First-principles data

(11-20)-oriented AgSe2Y surface (space group #164), film thickness 12.1 Å
functional: optB86b-vdW
CBM depth below vacuum: 3.97 eV